DFT results

When β-HfBaP₂O₈ ((0001) plane strained biaxially by +0.75%) is calculated with r2SCAN (remark: without LO-TO splitting), the highest zone-center phonon frequency is 1205 cm-1. When VLi₃Se₂Te₂ (Cmm2, orthorhombic) is calculated with HISS (remark: without LO-TO splitting), the highest zone-center phonon frequency is 434 cm-1.